Computed values

compound  symmetry  case  method  remark  result  lab value
hexagonal Bi1 N4 Ta5  P-6m2  -  DFT (r2SCAN)  -  total magnetic moment per atom 0.0 μ_B/atom  -
orthorhombic Hf1 O5 Ti1 Zn1(011) slab  Pmma  -  DFT (r2SCAN)  -  surface energy per unit area 0.8 J/m^2  -
rhombohedral C6 Zr7  R-3  ion: Cu, by: interstitial, directions: 1  r²SCAN (on a learned potential's structures, which DFT didn't relax again where its forces were small, with any size correction from that potential's own relaxations)  -  interstitial Cu migration barrier along the lowest-energy path 4.22 eV  -
triclinic Ag1 Bi2 Nb1 O10 Te2  P-1  -  hybrid DFT (HSE06)  -  computed E_g (direct) 3.81 eV; computed band-gap energy (incl. SOC) 3.30 eV; mass per unit volume 6.96 g cm⁻³; energy above the convex hull of competing phases 70 meV/atom  -
Ba3NTe  Imma  -  DFT (r2SCAN)  -  volume 38 Å³/atom  -
tetragonal Ge3 Ni3 Sm1  I4/mmm  -  DFT (r2SCAN)  -  mass per unit volume 8.56 g cm⁻³; energy above the convex hull of competing phases 55 meV/atom; Fermi-level density of states 0.47 per eV per atom  -
trigonal Cl3 Cu3 I3 Tm1  P-31m  -  DFT (r2SCAN)  4f levels left out  computed band gap 2.1 eV  -
Sc7Ta8N16  P-3m1  (0001) surface  DFT (r2SCAN)  -  E_vac − E_F 2.9 eV  -
CdGe3O7  C2  -  hybrid DFT (HSE06)  -  computed band gap 3.8 eV  -
cubic Al4 Ba6 Mg19  F-43m  -  DFT (r2SCAN)  -  formation energy -0.1 eV per atom  -
orthorhombic O4 Sn3  Pbcn  -  hybrid DFT (HSE06)  -  computed band gap 2.4 eV  O4 Sn3 (phase not stated): optical gap 2.73 eV (microwave-hydrothermal flower-like microspheres)
HgSb2O6  P-31m  (0001) surface, atoms: as cut  r²SCAN+rVV10  -  E_vac − E_VBM (semilocal DFT) 6.08 eV; electron affinity χ from a semilocal functional 4.91 eV  -
CsAg2I3  Cmcm  -  DFT (r2SCAN)  -  formation energy -0.8 eV per atom  -
hexagonal Pd1 Tb1 Tl1(20-21) slab  P-62m  -  DFT (r2SCAN)  -  surface energy per unit area 1.1 J/m^2  -
HfCu  Cmcm  (130) surface  DFT (r2SCAN)  -  surface energy per unit area 1.9 J/m^2  -
orthorhombic Ge1 O4 Sr2  Pnma  -  DFT (r2SCAN)  -  volume 15 Å³/atom  -
hexagonal Cu1 F2 Ga1 La4 P2  P63/mmc  -  DFT (r2SCAN)  -  mass per unit volume 5.72 g cm⁻³; energy above the convex hull of competing phases 16 meV/atom; crystal binding energy relative to isolated atoms 5.18 eV per atom; Fermi-level density of states 0.62 per eV per atom  -
rhombohedral Cu1 O3 Ta1(10-14) slab  R-3c  -  r²SCAN+rVV10  -  surface energy per unit area 1.2 J/m^2  -
monoclinic In3 K2 O6 Tl1(001) slab  C2/m  -  DFT (r2SCAN)  -  ionization energy 2.9 eV  -
orthorhombic La1 Ni1 Ru1(103) slab  Imma  -  DFT (r2SCAN)  -  E_vac − E_F 2.9 eV  -
Ti4Ni11Pt  C2/m  -  DFT (r2SCAN)  -  volume 12 Å³/atom  -
orthorhombic Co1 Mn1 P1  Pnma  -  DFT (r2SCAN)  -  largest local moment 3.14 μ_B; unsigned degree of spin polarisation at E_F 48 %; magnetic energy difference ΔE = E_other − E_FM (lowest-energy other order) 50 meV per magnetic atom  -
orthorhombic Ga1 O8 Ti2 V1  Cmce  against: water  G0W0@r²SCAN  -  computed E_g (G0W0) 2.53 eV  -
Sc3V6C8  R-3  -  DFT (r2SCAN)  -  total magnetic moment per atom 0.0 μ_B/atom  -
Cu3Pt2Ta2O12  Pn-3  (110) surface  r²SCAN+U  may be polar  surface energy per unit area 1.6 J/m^2  -
MgInSbTe  P42/m  -  hybrid DFT (HSE06)  -  computed E_g (direct) 1.70 eV; computed band-gap energy (incl. SOC) 1.51 eV  -
tetragonal Ca1 Rh2 Si2  I4/mmm  elements: metals  DFT (r2SCAN)  -  energy cost of the most favourable interchange of two atoms of different species 3.60 eV  -
cubic Al1 Ru2 Sc1(331) slab  Fm-3m  -  DFT (r2SCAN)  -  E_vac − E_F 4.1 eV  -
trigonal Cu1 Hf2 N4 Sc1  P-3m1  -  DFT (r2SCAN)  -  mass per unit volume 8.67 g cm⁻³; energy above the convex hull of competing phases 26 meV/atom; crystal binding energy relative to isolated atoms 6.59 eV per atom  -
HgBe3Te4  Pmn21  (110) surface  r²SCAN+rVV10  -  surface energy per unit area 0.4 J/m^2  -
monoclinic Cu1 Na2 O8 S2  C2/m  -  r²SCAN+U  -  largest local moment 0.71 μ_B; saturation magnetic polarisation J_s 0.00 T; magnetic energy difference ΔE = E_other − E_FM (lowest-energy other order) -11 meV per magnetic atom  -
trigonal Bi8 Se1(01-13) slab  P-3m1  -  r²SCAN+D4  -  surface energy per unit area 0.3 J/m^2  -